First-principles data

DFT (LDA) predicts that a neutral O interstitial in KLi6IrO6 (R-3m) (28-atom cell) has an average DOS within approximately ±0.4 eV of the Fermi level of 0.329 states/eV per atom, a spin polarization around the Fermi energy of -46.50 %, a total spin moment per cell of 3.98 Bohr magnetons and a largest local spin magnetic moment μ_spin of 1.170 Bohr magnetons. DFT (r2SCAN) predicts that SrAg6Zn6 (C2/m) has an average DOS within approximately ±0.4 eV of the Fermi level of 0.310 states/eV per atom. rVV10+SOC predicts that a substitutional Al impurity at the Si site in U4Re7Si6 (Im-3m) (1 in 12) has an average DOS within approximately ±0.4 eV of the Fermi level of 0.928 states/eV per atom. SCAN+rVV10 gives YMn2Al2C (P4/mmm) an average DOS within approximately ±0.4 eV of the Fermi level of 0.412 states/eV per atom, a spin polarization around the Fermi energy of -17.14 % and a largest local spin magnetic moment μ_spin of 1.579 Bohr magnetons. HISS gives a neutral Ga monovacancy (9-fold site) in BaMg6Ga4 (P-6m2) (33-atom cell) an average DOS within approximately ±0.4 eV of the Fermi level of 0.291 states/eV per atom. r²SCAN+SOC predicts that Ba2MgPd4Sb3 (P-4m2) has an average DOS within approximately ±0.4 eV of the Fermi level of 0.429 states/eV per atom. WC predicts that Cu8Te3SeS4 (P1) has an average DOS within approximately ±0.4 eV of the Fermi level of 0.246 states/eV per atom. hybrid DFT (HSE06) predicts that Mg substituting for Mn in theta-MnN (I4/mmm) (1 in 16) has an average DOS within approximately ±0.4 eV of the Fermi level of 0.190 states/eV per atom, a spin polarization around the Fermi energy of 10.71 %, a total spin moment per cell of 4.759 Bohr magnetons and a largest local spin magnetic moment μ_spin of 3.733 Bohr magnetons. r²SCAN+rVV10 predicts that γ-titanium aluminide has an average DOS within approximately ±0.4 eV of the Fermi level of 0.803 states/eV per atom. DFT-PBEsol gives Mn substituting for Mg in MgYAu2 (P63/mmc) (1 in 8) an average DOS within approximately ±0.4 eV of the Fermi level of 0.539 states/eV per atom, a spin polarization around the Fermi energy of -1.77 %, a total spin moment per cell of 3.816 Bohr magnetons and a largest local spin magnetic moment μ_spin of 3.967 Bohr magnetons. hybrid DFT (HSE06) gives neutral antisite Cu on the Mg sublattice (site 2 of 3) in Mg3PdCu (Cmcm) (30-atom cell) an average DOS within approximately ±0.4 eV of the Fermi level of 0.283 states/eV per atom. SCAN+rVV10 predicts that a neutral N interstitial in Sr3Ta4O12 (Im-3) (38-atom cell) has an average DOS within approximately ±0.4 eV of the Fermi level of 0.089 states/eV per atom. HSE12s predicts that a neutral N vacancy (site 2 of 4) in Ti4Nb3N7 (C2/m) (42-atom cell) has an average DOS within approximately ±0.4 eV of the Fermi level of 0.306 states/eV per atom. OFR2 gives NbCrN (P4/nmm) an average DOS within approximately ±0.4 eV of the Fermi level of 0.383 states/eV per atom. AM05 predicts that Zr4Cu6AlGa (Fmm2) has an average DOS within approximately ±0.4 eV of the Fermi level of 0.641 states/eV per atom. DFT (r2SCAN) predicts that a substitutional Cd impurity at the Al site in ZrIrNiAl (F-43m) (1 in 8) has an average DOS within approximately ±0.4 eV of the Fermi level of 0.620 states/eV per atom. DFT-PBEsol gives a neutral P monovacancy in TaNi4P2 (P4_2/mnm) (28-atom cell) an average DOS within approximately ±0.4 eV of the Fermi level of 0.754 states/eV per atom. DFT-PBEsol gives a substitutional Mg impurity at the Al site in nickel aluminate spinel (1 in 8) an average DOS within approximately ±0.4 eV of the Fermi level of 0.365 states/eV per atom, a spin polarization around the Fermi energy of -99.70 %, a total spin moment per cell of 9 Bohr magnetons and a largest local spin magnetic moment μ_spin of 1.624 Bohr magnetons. DFT-PBEsol gives hexagonal pentavanadium trisilicide an average DOS within approximately ±0.4 eV of the Fermi level of 0.937 states/eV per atom and a largest local spin magnetic moment μ_spin of 0.000 Bohr magnetons. HISS predicts that Ag6GaAl (P4/mmm) has an average DOS within approximately ±0.4 eV of the Fermi level of 0.241 states/eV per atom. SG4 gives a neutral Sc monovacancy (site 2 of 5) in Sc5Te2 (Cmcm) (28-atom cell) an average DOS within approximately ±0.4 eV of the Fermi level of 1.015 states/eV per atom. hybrid DFT (HSE06) gives a neutral Pd vacancy (next to 6 Cu and 6 Pd) in Pd7Cu2 (P-31m) (27-atom cell) an average DOS within approximately ±0.4 eV of the Fermi level of 0.817 states/eV per atom. DFT-PBEsol gives a neutral As monovacancy in InGa2N2As (P3m1) (24-atom cell) an average DOS within approximately ±0.4 eV of the Fermi level of 0.233 states/eV per atom. DFT-PBEsol predicts that a substitutional Sr impurity at the Ca site in Ca2PtZn3Ga4 (P-4m2) (1 in 8) (remark: doubtful) has an average DOS within approximately ±0.4 eV of the Fermi level of 0.392 states/eV per atom. SOGGA11 predicts that TiCrCo2 (P4/mmm) has an average DOS within approximately ±0.4 eV of the Fermi level of 0.872 states/eV per atom, a spin polarization around the Fermi energy of 43.93 % and a largest local spin magnetic moment μ_spin of 2.081 Bohr magnetons. DFT-PBEsol gives L12 Fe3Ga (Pm-3m) an average DOS within approximately ±0.4 eV of the Fermi level of 0.676 states/eV per atom, a spin polarization around the Fermi energy of -14.32 % and a largest local spin magnetic moment μ_spin of 2.344 Bohr magnetons. When Fe3Ga (Fm-3m) is measured, the ordered moment is 2.18 μB (for Fe, 298 K, site D). DFT (r2SCAN) predicts that Mn3NiP4 (Pm) has an average DOS within approximately ±0.4 eV of the Fermi level of 0.397 states/eV per atom. DFT-PBEsol gives a neutral Ba monovacancy (14-fold site) in Ba6Mg7 (R-3m) (26-atom cell) an average DOS within approximately ±0.4 eV of the Fermi level of 1.036 states/eV per atom. HISS gives a substitutional Pt impurity at the Cu site in V4AuCuC2 (P-6m2) (1 in 4) an average DOS within approximately ±0.4 eV of the Fermi level of 0.432 states/eV per atom. DFT (r2SCAN) predicts that Bi substituting for Te (site 1 of 2) in Y4SiGeTe2 (P2/m) (1 in 8) has an average DOS within approximately ±0.4 eV of the Fermi level of 0.276 states/eV per atom. DFT-PBEsol predicts that a substitutional Zr impurity at the Hf site (site 2 of 4) in Hf9TiIn2 (P4/mmm) (1 in 18) has an average DOS within approximately ±0.4 eV of the Fermi level of 1.061 states/eV per atom. hybrid DFT (HSE06) gives Hf substituting for Zr in Zr3Ti3Sn2Si (P-62m) (1 in 9) an average DOS within approximately ±0.4 eV of the Fermi level of 0.329 states/eV per atom.